Computed values

* decomposition CH3CH* → CH3C* + H* over Ni-terminated δ-Ni2Si(100), indexed with b < a < c: RPBE//rev-vdW-DF2 activation barrier from the adsorbed reactant 0.78 eV
* gas-phase dissociation Rh(thd)(CO) → Rh(thd) + CO, thd: 2,2,6,6-tetramethyl-3,5-heptanedionato: B2GP-PLYP-D3(BJ)//ωB97X-D3(BJ) (remark: not checked against measurements; a ground state's spin is unsure) bond dissociation energy at 0 K 2.55 eV
* otherwise H-saturated Si(001)(2×1), reaction SnH3* + H* → SnH2* + H2(g) (elimination from an adsorbed fragment; the group's H leaves with the other site's H) at neighbouring atoms of two dimers in one row (Ge-SnH3 and Ge-H), 2.36 nm² surface cell: rev-vdW-DF2//r²SCAN+rVV10 (remark: not checked against measurements; the path's product lies well above the lowest) reaction energy (to the separated products) 1.61 eV
* Al(CH3)3 adsorbed on Al-terminated RuAl(100) precovered with 1.2 (EtCp) per nm², 1.61 nm² cell: rev-vdW-DF2 (remark: this method missed its lab check on clean surfaces; the search may have missed a lower arrangement of the layer; the clean surface's cell may differ in width) change in adsorption energy from the clean surface (positive if weaker) 0.04 eV
* θ-aluminium oxide, fluorine replacing oxygen, global-minimum configuration found for each charge state: HSE06 (remark: it may have changed its form; not checked against measurements) change in formation energy at -2% biaxial strain in the (001) plane (charge -1, Fermi level at the valence band top) 402 meV
* gas-phase EI fragmentation pathway ZnCl(NC4H8) + e⁻ → Zn(NC4H8) + Cl⁺ + 2e⁻, ligand: pyrrolidino: r²SCAN-D4//ωB97X-D3(BJ) (remark: not checked against measurements) thermochemical threshold energy at 0 K 17.53 eV
* OH-terminated α-cristobalite SiO2(101) with 4.9 single Si-OH groups per nm², band of the bend of OH bonded to Si (mixed with the bend of CH bonded to two C and Hf; the higher in wavenumber of 2 such; one mode per cell) at the reacting site after the step O-H* + Hf(MeCp)2Me(OMe) → O-Hf(MeCp)2(OMe)* + CH4, cell area 1.6 nm²: r²SCAN+rVV10 (remark: such values missed their lab check in r2SCAN+rVV10; the product may have lower forms) harmonic wavenumber 1055 cm-1
* SiBr3Cl* → SiBr2Cl* + Br* on the Si-terminated C54-TiSi2(111) surface: rev-vdW-DF2 Si-Br distance in the transition state (breaking bond) 2.44 Å, magnitude of the transition state's imaginary frequency (rigid slab) 67 cm-1, net Bader charge on the adsorbate in the transition state -0.33 e, zero-point correction to the forward barrier -0.02 eV
* clean Mo(110), reaction Mo(C6H6)2 → C12H11Mo* + H* (by C-H scission) at a full inhibitor layer of (dimethylamino)trimethylsilane (bound by SiMe3(NMe2) → SiC5H14N* + ½ H2; 2.0 per nm²), 1.54 nm² supercell: rev-vdW-DF2//r²SCAN+rVV10 (remark: not checked against measurements; a structure isn't fully relaxed; an unconfirmed saddle; the inhibitors move aside, over an unknown barrier) transition-state energy (relative to the separated reactants) 0.60 eV, shift of the transition-state energy by the inhibitor (inhibited less uninhibited surface, each at its best site) 3.53 eV
* ReF3⁻ formation by electron attachment to gas-phase ReOF3 with loss of a neutral oxygen atom: r²SCAN-D4//ωB97X-D3(BJ) (remark: not checked against measurements) thermochemical threshold energy at 0 K 4.78 eV
* ZrCl4 on aminated monoclinic HfO2(001) bearing 3.8 nm⁻² bridging NH2 and 3.8 nm⁻² bridging OH, molecularly adsorbed at 0.95 per nm²: HSE06-D3//r²SCAN+rVV10 (remark: not checked against measurements; the surface is metastable, as it has a lower form) adsorption energy (negative if bound) -2.65 eV
* HZO (HfZrO4) in Pc, silver replacing hafnium, polar orthorhombic phase, Hf and Zr in alternate (001) planes, charge -3, atom: O with 2 Zr at 2.09 to 2.11 Å, 1 Hf at 2.15 Å and 1 Ag at 2.32 Å, 2.3 Å from the defect: r²SCAN Bader charge of O (ground state) -1.28 e, change in the Bader charge of O (from the perfect crystal) 0.06 e
* P21/c ZrO2 with 9.38% of the cations replaced by Be, charge-balanced by O vacancies at 4.69% site concentration, fully relaxed Zr29Be3O61 supercell, one special quasi-random structure: r²SCAN+rVV10 mean static permittivity (at fixed strain) 18.1, lowest principal static permittivity (at fixed strain) 15.9, middle principal static permittivity (at fixed strain) 18.9, highest principal static permittivity (at fixed strain) 19.6
* amorphous 4:1:1 indium-gallium-zinc oxide, O atom (bonded to 1 In and 2 Zn; 3.85 Å from the defect) at an O vacancy (charge +2; the missing O was bonded to 2 In and 2 Zn; nearest metals In at 2.0 Å, Zn at 2.4 Å, In at 2.7 Å, Zn at 2.8 Å and In at 3.4 Å): LAK on r²SCAN geometries (remark: such values missed their lab check; a learned potential made the glass; includes a lasting rearrangement of the glass) quadrupole coupling C_Q of ¹⁷O 4.10 MHz
* gas-phase ion-pair formation e⁻ + AuMe(PH3) → Au(PH3)⁺ + CH3⁻ + e⁻: CCSD(T)//ωB97X-D3(BJ) (remark: not checked against measurements) thermochemical threshold energy at 0 K 9.71 eV
* magnesia (MgO), selenium replacing oxygen, Δμi = 0 for all elements, relative to the elemental phases: rev-vdW-DF2 with HSE06 band edges (remark: not checked against measurements) formation energy with Fermi level in mid gap 7.77 eV, most stable charge with Fermi level in mid gap 0.00 e
* H-atom loss on electron ionization of gaseous Si2HCl5 (products: Si(SiCl3)Cl2⁺ + H + 2 e⁻), parent molecule: pentachlorodisilane: ωB97M-V//ωB97X-D3(BJ) (remark: not checked against measurements) thermochemical threshold energy at 0 K 11.19 eV
* VCl⁻ → Cl⁻ + V (gas phase): ωB97M-V//ωB97X-D3(BJ) (remark: not checked against measurements; a ground state's spin is unsure) dissociation energy at 0 K 1.86 eV
* substitutional N on the O site in amorphous Ga-Zn-O (Ga:Zn = 5:1), O site originally coordinated by two Ga at 1.90 and 1.92 Å and two Zn at 2.01 and 2.12 Å: r²SCAN (remark: a learned potential made the glass; not checked against measurements, and a related check on crystals missed; a single hole may be bound too weakly; one site in one model) effective correlation energy U 0.07 eV
* ZnBr* on W(110): optB88-vdW//rev-vdW-DF2 (remark: the same calculation in rev-vdW-DF2 missed its lab check; some starts fell apart, so it may be short-lived) formation energy (against Zn(s), HBr(g) and H2(g)) -2.14 eV
* conversion of adsorbed CH3CH(CH)NC(CH3)NCH(CH)CH3 and adsorbed oxygen into adsorbed CH3CH(C)NC(CH3)NCH(CH)CH3 and adsorbed OH on Co(0001): r²SCAN+rVV10//rev-vdW-DF2 (remark: not checked against measurements; its magnetic state may differ from rev-vdW-DF2's) reaction energy (each species adsorbed separately) 0.60 eV
* gaseous CCl2BrI, name: bromodichloroiodomethane: CCSD(T)//ωB97X-D3(BJ) (remark: not checked against measurements; spin-contaminated) anion vertical detachment energy 2.64 eV
* amorphous In-Ga-Zn oxide (In:Ga:Zn = 5:1:6), In atom (bonded to 4 O; 1.78 Å from the defect) at an O vacancy (charge +2; the missing O was bonded to 4 In; nearest metals In at 1.8 Å, In at 2.2 Å, In at 2.2 Å, In at 2.8 Å and In at 3.6 Å): r²SCAN (remark: such values missed their lab check, which had only other elements; a learned potential made the glass; includes a lasting rearrangement of the glass) quadrupole coupling C_Q of ¹¹⁵In -282 MHz, field-gradient asymmetry η 0.76
* amorphous In2O3, O atom (bonded to 4 In at 2.14 to 2.33 Å), defect-free, quenched sample 4: r²SCAN (remark: such values missed their lab check; a learned potential made the glass) quadrupole coupling C_Q of ¹⁷O 2.65 MHz, field-gradient asymmetry η 0.61
* polar orthorhombic (Pca21) HfO2 with Al on 3.12% of the cation sites and Ta on 3.12% of the cation sites, stress-free, one quasi-random Hf30AlTaO64 cell, uniform polarization reversal with the polar and spacer layers swapping roles: PBEsol (remark: the same calculation in r2SCAN+rVV10 missed its lab check; real films switch at far lower fields) intrinsic coercive field from the path's steepest slope (forward) 12.6 MV/cm, intrinsic coercive field from the path's steepest slope (backward) 12.5 MV/cm
* amorphous 2:3:1 indium-gallium-zinc oxide, O atom (neighbours Ga at 1.79 Å (which has 4 O), In at 2.09 Å (6 O); 3.47 Å from the defect) at an O vacancy (charge +2; the missing O was bonded to 1 In, 1 Ga and 1 Zn; nearest metals In at 2.8 Å, Zn at 2.9 Å, Ga at 3.1 Å, In at 3.3 Å and Ga at 3.5 Å): HSE06 on r²SCAN geometries (remark: such values missed their lab check; a learned potential made the glass; includes a lasting rearrangement of the glass) quadrupole coupling C_Q of ¹⁷O -5.68 MHz, field-gradient asymmetry η 0.75
* bare Cu(111), HfCl4 adsorbed on a full inhibitor layer of 3-hexyne (bound by hexyne → C6H9* + ½ H2; 2.7 per nm²), 1.48 nm² cell: r²SCAN+rVV10 (remark: the inhibitors move aside, over an unknown barrier) shortest distance from the molecule's Cl to the surface's Cu 2.57 Å, shortest distance from the molecule's Hf to an inhibitor's C 2.31 Å, height of the precursor's Hf above the undisturbed layer's top heavy atom 0.2 Å, net Bader charge of the adsorbed molecule -0.20 e
* Rh5 adsorbed on single-layer 1T-PtSe2, not reacted with the substrate: rev-vdW-DF2 (remark: the same calculation in r2SCAN+rVV10 missed its lab check; rests on an intact structure that is metastable against reacting with the surface; the flat form isn't level) energy of the heaped or upright form less the flat-lying form -0.56 eV
* gas-phase dissociation InH2(OEt)⁺ → InH2 + OEt⁺ (rearranged): ωB97M-V//ωB97X-D3(BJ) (remark: not checked against measurements) dissociation energy at 0 K 0.96 eV
* gas-phase ligand exchange ScCp3 + Al(CH3)3 → Sc(CH3)Cp2 + Al(CH3)2Cp: r²SCAN-D4//ωB97X-D3(BJ) (remark: not checked against measurements) transition-state enthalpy at 298 K (relative to the separated reactants, singlet path, step 1 of 2) -6.1 kJ/mol
* clean Rh(111), C atom (bonded to 3 H and C; C-C 1.51 Å) of intact adsorbed acetylacetone (enol), adsorbed at an areal density of 1.01/nm²: RPBE ΔSCF on r²SCAN+rVV10 geometries (remark: not checked against measurements) core-level C 1s binding-energy shift (relative to C bonded to 3 H and C in gaseous Hacac, 1.50 Å from its heavy neighbour, after adding the adsorbate-free surface's work function) -1.52 eV
* borophosphosilicate glass (Si28B6P4O75, B:P:Si = 3:2:14), reaction Si-O + HF → Si-F + H-O of one molecule with one Si-O bond, attack at the Si of one SiO4 unit, 1.61 Å bond taken as typical, leaving O shared by 2 Si with a bridging angle of 137°: r²SCAN on r²SCAN+rVV10 geometries (remark: barely checked against measurements; the glass is a bond-switching model; probably about 0.2 eV too low, to judge by coupled cluster on molecules; the highest of 2 saddles) transition-state energy (relative to the free gas and the empty glass) 1.00 eV, activation barrier (from the molecule's lowest state beside the bond) 1.15 eV